Simulation summary

1. Sc₃RuAg₂ (P4/mmm): r²SCAN volume 18.7 Å³ per atom